compound; system; method; remark; transition-state energy (relative to the separated reactants) [eV]; activation barrier (from the adsorbed state) [eV]; shift of the transition-state energy by the inhibitor (inhibited less uninhibited surface, each at its best site) [eV]
bare W(110) slab; "reaction HfCp(OMe)3 → Hf(C5H5)(OMe)2* + OMe* (HfCp(OMe)3 = (cyclopentadienyl)trimethoxohafnium) at a full inhibitor layer of butanethiol (bound by BuSH → C4H9S* + ½ H2; 6.1 per nm²), less one molecule per cell,, in-plane cell area 1.48 nm²"; r2SCAN+rVV10; "not checked against measurements; from a constrained structure, not a true saddle; the inhibitors move aside, over an unknown barrier; the reference layer relaxed to a lower form"; 3.01; 3.74; 6.32